HISS gives FeO4S (Pmn2_1, No. 31) (remark: not the ground state) a net magnetic moment of 0.67 μB/atom.
DFT-PBEsol predicts that the (110) surface plane of AlNiRh2 (Fm-3m, No. 225) (10.4 Å thick film) has a net magnetic moment of 0.37 μB/atom.
DFT-r2SCAN predicts that a film with its surfaces parallel to the (111) planes of CmPd3 (thickness ≈ 7 Å, Hf substituted for the outermost Cm) has a net magnetic moment of 0.59 μB/atom.
OFR2 gives Ni4Pt3 (Immm, No. 71) a net magnetic moment of 0.58 μB/atom.
HSE12s predicts that the (001) surface plane of Ni3Rh2 (Immm, No. 71) (12.8 Å thick film) (remark: doubtful: the cells may be in different spin or electronic states, so their differences needn't come from the stated change) has a net magnetic moment of 1.11 μB/atom.
DFT-r2SCAN predicts that Co2PtPd (P4/mmm) has a net magnetic moment of 1.20 μB/atom.
DFT-HSE06 gives the (100) surface plane of AuCuNi2 (I-4m2, No. 119) (3.7 Å thick film) (remark: doubtful) a net magnetic moment of 0.49 μB/atom.
DFT-r2SCAN gives the (001) surface of VGe2O6 (C2/c) (10.4 Å film) a net magnetic moment of 0.11 μB/atom.
DFT-PBEsol gives the (010) surface of Co3NiCu3 (Imm2) (8.7 Å film) a net magnetic moment of 0.81 μB/atom.
SCAN+rVV10 gives the (100) surface plane of CoCuNi (P4/nmm, No. 129) (4.9 Å thick film) a net magnetic moment of 0.87 μB/atom.
DFT-HSE06 gives the (110) surface of Cd2Mn3O8 (C2/m) (15.1 Å film) (remark: not the ground state) a net magnetic moment of 0.69 μB/atom.
r2SCAN+rVV10 predicts that a two-dimensional (2D) nanosheet of FMnSe (P3m1, No. 156) (thickness of 4 layers) has a net magnetic moment of 1.33 μB/atom.
DFT (LDA) gives the (001) surface plane of Br7Mn2Rb3 (I4/mmm, No. 139) (13.6 Å thick film) (remark: not the ground state) a net magnetic moment of 0.83 μB/atom.
HISS predicts that MnNi2Zn (Fm-3m, No. 225) has a net magnetic moment of 1.31 μB/atom.
HISS predicts that Fe2Ge2Y (I4/mmm, No. 139) (remark: doubtful: the run may have ended in a false, metastable or unconverged electronic or spin state) has a net magnetic moment of 0.48 μB/atom.
BEEF-vdW predicts that Fe2Pd2Pt4V (Cm, No. 8) (remark: doubtful) has a net magnetic moment of 0.63 μB/atom.
DFT-r2SCAN gives the (001) surface plane of CuNi (I4_1/amd, No. 141) (5.2 Å thick film) a net magnetic moment of 0.36 μB/atom.
DFT-PBEsol predicts that the (100) surface plane of AsCo2LaN (Cmcm, No. 63) (3.7 Å thick film) has a net magnetic moment of 0.14 μB/atom.
DFT-r2SCAN predicts that the (100) surface plane of MnW4 (I4/m, No. 87) (10.3 Å thick film) has a net magnetic moment of 0.57 μB/atom.
vdW-DF-C09 predicts that the (11-20) surface plane of Co3Ni2Rh (P3m1, No. 156) (5.1 Å thick film) has a net magnetic moment of 1.24 μB/atom.
DFT-HSE06 predicts that the (100) surface plane of Ni5O8 (C2/m, No. 12) (9.0 Å thick film) (remark: not the ground state) has a net magnetic moment of 0.31 μB/atom.
DFT-r2SCAN gives a sheet of MnSnSe4 (C2/m) (1 layer) a net magnetic moment of 0.50 μB/atom.
DFT-PBEsol gives the (110) surface of MnCo2Ga8 (Cmmm) (19.2 Å film) a net magnetic moment of 0.16 μB/atom.
vdW-DF2 gives the (001) surface plane of Co5Ni2 (C2/m, No. 12) (5.4 Å thick film) a net magnetic moment of 1.43 μB/atom.
r2SCAN+rVV10 predicts that CoAg3Cu2 (C2/m) has a net magnetic moment of 0.32 μB/atom.
DFT-r2SCAN predicts that a film with its surfaces parallel to the (101) planes of BaCo2Si2 (thickness: approx. 11 Å, indexing: ordered cell, substitution: As for outermost Si) has a net magnetic moment of 0.13 μB/atom.
PBEsol+SOC gives the (110) surface plane of CoMn2Zn (F-43m, No. 216) (4.0 Å thick film) a net magnetic moment of 2.17 μB/atom.
MS2 gives ordered Fe3Si0.5Ge0.5 (P4/mmm, No. 123) (remark: doubtful: the cells may be in different spin or electronic states, so their differences needn't come from the stated change) a net magnetic moment of 1.00 μB/atom.
HSE12 predicts that the (10-10) surface plane of Cu2Ti (P6_3/mmc, No. 194) (12.5 Å thick film) has a net magnetic moment of 0.67 μB/atom.
DFT-r2SCAN gives MnCo2In (Fm-3m) a net magnetic moment of 1.48 μB/atom.
DFT-HSE06 gives the (110) surface plane of CoCuInSc (F-43m, No. 216) (8.8 Å thick film) a net magnetic moment of 0.37 μB/atom.
DFT-HSE06 predicts that rock-salt BiU has a net magnetic moment of 1.50 μB/atom.